First-principles data

crystal & space group & method & remark & energy of mixing from NbFe3 and TaFe3 in the Pm-3m structure [meV/atom] \\
\hline
Ta3NbFe12 & Im-3m & OFR2 & doubtful: it includes the strain energy of another functional's geometry & -0.038 \\